Simulation summary

Crystal & Case & Theory & Remark & Result \\
\hline
amorphous In-Ga-Zn-O (In:Ga:Zn = 1:3:6) & Zn atom (bonded to 4 O; to 5 O without the defect; 2.47 Å from the defect) at an O vacancy holding one H (charge +1; as H on metal; the missing O was bonded to 2 Ga and 2 Zn; nearest metals Ga at 1.9 Å, Zn at 2.1 Å, Zn at 2.5 Å, Ga at 3.0 Å and Zn at 3.1 Å) & HSE06 on r2SCAN geometries & such values missed their lab check; a learned potential made the glass & ⁶⁷Zn quadrupolar coupling constant C_Q 41.9 MHz \\
the reactant complex of the gas-phase ligand exchange Ru(Me-amd)2(CO)2 + BH3 → RuH(Me-amd)(CO)2 + BH2N(C(CH3)(NCH3))(CH3) & singlet; Me-amd: N,N'-dimethylacetamidinate & PW6B95-D3(BJ)//ωB97X-D3(BJ) & not checked against measurements & ΔH(298 K) relative to separated reactants -123.2 kJ/mol \\
CH$_{3}$CCHCCH$_{3}$* dissociation to CH$_{3}$CCHCCH$_{2}$* + H* over O-precovered (10.9 nm⁻²), Al-terminated θ-CuAl$_{2}$(001) & 1.46 nm² of surface per periodic cell & r2SCAN+rVV10//rev-vdW-DF2 & the same calculation in rev-vdW-DF2 missed its lab check on clean surfaces' barriers; the surface itself rearranges; the layer rearranges into a higher form than its reference, and a lower one may exist; the layer has a lower arrangement that the search missed; the barrier may be too high, as the path starts above the reactants' lowest state; may include a further rebuilding of the surface & activation energy of the reverse reaction from the separately adsorbed products 2.99 eV \\
amorphous In-Ga-Zn-O (In:Ga:Zn = 10:1:1) & O atom (bonded to 3 In and 1 Ga; 3.41 Å from the defect) at an O vacancy (charge 0; the missing O was bonded to 4 In; nearest metals In at 2.0 Å, In at 2.0 Å, In at 2.5 Å, In at 3.0 Å and Zn at 3.4 Å) & HSE06 on r2SCAN geometries & such values missed their lab check; a learned potential made the glass; it may ionize in a larger cell & ¹⁷O C_Q 2.00 MHz \\
amorphous In-Ga-Zn-O (In:Ga:Zn = 4:1:1) & In atom (bonded to 5 O; 3.63 Å from the defect) at an O vacancy holding one H (charge -1; as H on metal; the missing O was bonded to 3 In and 1 Ga; nearest metals In at 1.6 Å, In at 1.7 Å, In at 2.5 Å, In at 3.3 Å and In at 3.4 Å) & r2SCAN & such values missed their lab check, which had only other elements; a learned potential made the glass; it may ionize in a larger cell; metals trap two of the electrons, and in HSE06 such forms are almost never as stable as charge +1 & ¹¹⁵In NQCC (C_Q) -178 MHz; asymmetry parameter of the nuclear quadrupole interaction 0.51 \\
the gas-phase reaction GaH2(CF3) → GaH + CHF3 & - & PBE0-D3(BJ) & not checked against measurements & molar enthalpy of reaction, Δ_rH_m, at 298 K 34.2 kJ/mol; ΔS of reaction at T = 298 K and p = 1 bar 119 J/(mol K) \\
Cl- and NH-capped β-Si$_{3}$N$_{4}$(0001) (6.0 and 6.0 sites/nm², respectively) & reaction aniline → NHPh* + H* (by N-H scission, opening one of the surface's Si-N bonds), cell footprint 1.50 nm² & r2SCAN+rVV10 & not checked against measurements & reaction energy before product desorption, relative to the separated reactants 0.95 eV \\
amorphous SiO$_{2}$ surface with an OH density of 4.1 nm⁻² & reaction O-H* + Ru(acac)3 → O-Ru(acac)2* + Hacac (Ru(acac)3 = tris(acetylacetonato)ruthenium) at a full inhibitor layer of (dimethylamino)trimethylsilane (bound by SiMe3(NMe2) + H* → SiC3H9* + C2H7N; 2.8 per nm²), cell footprint 1.45 nm² & optB88-vdW//r2SCAN+rVV10 & not checked against measurements; crowded by its periodic images; from a constrained structure, not a true saddle; one patch of a glass that a learned potential made; the slab has a lower form & energy barrier with respect to the adsorbed state 3.84 eV \\
splitting of the germanium–oxygen bond in Ge(OH)$_{3}$-OH by an F⁻ ion in water & 1 M etchant, 3 more waters treated explicitly, associative channel & PBE0-D3(BJ)/SMD//B3LYP-D4 & this method missed its lab check; the change with temperature is unreliable & log10 of the reaction rate per bond in 1/s from the Eyring equation at 80 °C with 1 M etchant 1.1 \\
Hf(NEtMe)4 adsorbed on bare CoSi2(111), ending in a Si-Co-Si trilayer & coverage 0.91 per nm², intact & rev-vdW-DF2 & not checked against measurements & adsorption energy (negative if bound) -3.08 eV \\
second transition state in the aqueous cleavage of the Si-N bond of SiF3-N(SiH3)2 (a cluster model of silicon nitride) by NH2OH (by its O) & 3 further explicit waters, etchant at 1 mol/L, associative path; at this point: 2 H transfers & B3LYP-D4/C-PCM & - & internuclear distance of the scissile Si–N bond to the leaving group 1.823 angstrom; magnitude of the imaginary frequency ν‡ 884 cm⁻¹ \\
Mo(CO)6 on amorphous Si2N2O with 1.7 NH2/nm², 3.4 OH/nm² and 3.4 NH/nm² & coverage 0.85 per nm², intact & HSE06-D3//r2SCAN+rVV10 & not checked against measurements; one small patch, and a learned potential made the glass; the surface is metastable, as it has a lower form & adsorption energy (negative if bound) -0.70 eV \\